Calculated properties

compound; symmetry; theory; result
triclinic LaI4; P-1; HSE06; calculated least direct gap 2.20 eV
ScInTe3; P3m1; HSE06; "calculated least direct gap 1.39 eV; calculated band gap with spin-orbit coupling 0.82 eV"
wurtzite-stannite Cu2HgSiS4; -; r2SCAN; calculated least direct gap 0.74 eV
monoclinic Sr3B2S6; C2/c; HSE06; calculated least direct gap 3.29 eV
Cd2OS; I-42d; HSE06; "calculated least direct gap 1.32 eV; density 5.58 g/cm³; energy above competing phases 46 meV/atom"
orthorhombic Rb2MoS4; Pnma; HSE06; calculated least direct gap 2.29 eV
tetragonal BeCdGe2As4; I-4; r2SCANh; "calculated least direct gap 1.23 eV; density 5.28 g/cm³; energy above competing phases 40 meV/atom"
Zn5SeS4; I-4m2; HSE06; "calculated least direct gap 2.96 eV; density 4.31 g/cm³; energy above competing phases 6 meV/atom"